Simulation summary

With HSE06-D3(BJ)//r²SCAN+rVV10, we obtain for the etch step (*O)3SiF + HF(g) + H2O(g) → (*O)2SiF2 + *OH + H2O(g) (HF breaking the Si-O back bond, with H2O as the proton's relay) on non-crystalline SiO2 with free OH at an areal density of 1.4 nm⁻² (Si site, starting coordination 1 F (1.58 Å) + 3 O (1.63, 1.63, 1.65 Å), rupture of the 1.65 Å bond, lateral cell area 1.45 nm²) (remark: one patch of a glass that a learned potential made; one site of one small amorphous model; other bonds change too; the surface is metastable, as it has a lower form) a computed post-step slab gap (thin slab, incl. surface states, free of gaseous products) of 6.97 eV, a slab HOMO energy vs. vacuum after reaction, with any gas-phase product removed of -8.78 eV and a slab LUMO energy vs. vacuum after reaction, with any gas-phase product removed of -1.81 eV. With HSE06-D3(BJ)//r²SCAN+rVV10, we obtain for the etch step (*Ge)SiHCl2 + HF(g) → *GeH + SiHCl2F(g) (HF breaking the last Si-Ge back bond) on H/Ge(111) at a coverage of one H on every top-layer Ge atom (1.25 nm² surface cell) (remark: its k-points omit Γ, so the gap may be too wide) a computed energy gap Eg of the thin slab with its surface states prior to the reaction of 1.82 eV, an E_HOMO (slab, before reaction, vs. vacuum) of -5.11 eV, a slab conduction band minimum (CBM) including surface states, relative to vacuum, before reaction of -3.29 eV, a computed band gap of the thin slab at the transition state, including surface states of 1.83 eV, a computed post-step slab gap (thin slab, incl. surface states, free of gaseous products) of 1.82 eV and a slab HOMO energy vs. vacuum after reaction, with any gas-phase product removed of -4.87 eV.